Task: estimate the PBEsol on r²SCAN geometries result for N on O's site (1.4 Å outside the electrode's outer plane; nearest its centre are N at 0.0 Å, Mo at 2.1 Å and Mo at 2.1 Å) in a stack of Mo(110)-electrode/monoclinic HfO₂(010)/Mo(110)-electrode structure (remark: atoms' shifts narrowly missed their lab check; one small model of the interface).
Answer: initial-state contribution to the defect-induced Mo 3d binding-energy shift ΔE_B of an individual atom 2.1 Å from the defect center (algebraically lower of 2 distinct shifts at that distance) -0.18 eV, defect-induced ΔE_B(Mo 3d) (initial state, one atom 2.1 Å from the defect center, higher of 2 distinct values there) -0.02 eV, initial-state contribution to the defect-induced Hf 4f binding-energy shift ΔE_B of an individual atom 2.2 Å from the defect center (algebraically lower of 2 distinct shifts at that distance) -0.18 eV, defect-induced ΔE_B(Hf 4f) (initial state, one atom 2.2 Å from the defect center, higher of 2 distinct values there) -0.02 eV, defect-induced initial-state ΔE_B(Mo 3d) for one atom at a distance of 2.3 Å from the defect center 0.31 eV and initial-state contribution to the defect-induced O 1s binding-energy shift ΔE_B of an individual atom 2.7 Å from the defect center (algebraically lower of 2 distinct shifts at that distance) -0.03 eV